Formula; Symmetry; System; Functional; Remark; Substitution energy [eV]
pyrite-type MgO2; -; Pd incorporated on the Mg sublattice, 1 of 16 replaced; r2SCAN+D3(BJ)-ATM; -; 5.97
ordered W0.5Mo0.5Se0.5Te1.5; Pmm2, no. 25; Br incorporated on the Te sublattice (site 1 of 3), 1 of 12 replaced; SevenNet-0 (machine-learned potential); doubtful: it includes the strain energy of another functional's geometry; 0.17
Rb3KAg2P2; Pm; Hg substituting for Ag, 1 in 8; DFT (PBEsol); -; 0.59
Ru2CoAl3; Fmmm, no. 69; Ga incorporated on the Al sublattice (next to 2 Co and 6 Ru), 1 of 12 replaced; DFT-LDA; doubtful: it includes the strain energy of another functional's geometry; 0.65
VW2GeSi5; I4mm, no. 107; Ta incorporated on the vanadium sublattice, 1 of 4 replaced; DFT (PBEsol); -; 0.17
BaMg2Ga6; Immm, no. 71; La incorporated on the Ba sublattice, 1 of 4 replaced; PET-MAD-S 1.6 (machine-learned potential); -; -0.28
VFeIrPt; Pmmm, no. 47; Os incorporated on the Fe sublattice, 1 of 8 replaced; MACE-MPA-0 (machine-learned potential); -; 0.11
alpha-NiMoO4; -; Pt incorporated on the Ni sublattice (site 2 of 2), 1 of 4 replaced; r2SCAN+rVV10; -; 3.67
AgAl; Fmm2, no. 42; Au incorporated on the Ag sublattice (site 2 of 4), 1 of 12 replaced; PET-OMAD-S (machine-learned potential); -; -0.60
CrCoGe; P63/mmc, no. 194; Al incorporated on the Ge sublattice, 1 of 12 replaced; rVV10; doubtful: it includes the strain energy of another functional's geometry; -0.30
YbZn11; I41/amd; Cd substituting for Zn (site 1 of 3), 1 in 22; DFT (PBEsol); -; 0.09
Zr3Co4Ge4; C2/m, no. 12; Zn incorporated on the Co sublattice, 1 of 12 replaced; DFT-LDA; doubtful: it includes the strain energy of another functional's geometry; 0.37
Zr5ZnSn3; P63/mcm, no. 193; Au incorporated on the Zn sublattice, 1 of 4 replaced; r2SCAN+SOC; doubtful: it includes the strain energy of another functional's geometry; -0.15
Mg3Cd4S4Se3; P1, no. 1; Te incorporated on the S sublattice (next to 1 Cd and 3 Mg), 1 of 8 replaced; WC; doubtful: it includes the strain energy of another functional's geometry; 1.26
MgTl2SnTe4; I-42m, no. 121; Ga incorporated on the Sn sublattice, 1 of 4 replaced; r2SCAN+SOC; doubtful: it includes the strain energy of another functional's geometry; 0.22
Sc4IrPd3; P4/mmm, no. 123; Ag incorporated on the Pd sublattice (14-fold site), 1 of 12 replaced; HSE06 hybrid DFT; doubtful; 1.72
Ba2SrAu; P4/mmm; Cs substituting for Ba, 1 in 16; r2SCAN meta-GGA; -; 0.84
chalcopyrite CdGeAs2; I-42d, no. 122; Sn incorporated on the Cd sublattice, 1 of 8 replaced; HSE06 hybrid DFT; doubtful: it includes the strain energy of another functional's geometry; 1.80
CdSbP; C2, no. 5; Te incorporated on the Sb sublattice, 1 of 8 replaced; DFT (PBEsol); -; 0.17
C15 TaCo2; Fd-3m; Ir substituting for Co, 1 in 16; MACE-MPA-0 (machine-learned potential); -; -0.45
HfZr4NbN6; P3m1, no. 156; O incorporated on the N sublattice (site 5 of 6), 1 of 18 replaced; SevenNet-0 (machine-learned potential); -; -1.11
VWSi4; P4/mmm, no. 123; Ga incorporated on the Si sublattice (next to 5 Si, 1 V and 4 W), 1 of 16 replaced; PET-OMAD-S (machine-learned potential); -; 0.90
SrAu2ZnSn; I-4m2, no. 119; Co incorporated on the Zn sublattice, 1 of 5 replaced; SevenNet-0 (machine-learned potential); -; 1.16
ordered Ta1.5Nb0.5VC3; P3m1, no. 156; Mn incorporated on the vanadium sublattice (site 2 of 2), 1 of 8 replaced; MACE-MPA-0 (machine-learned potential); -; 1.85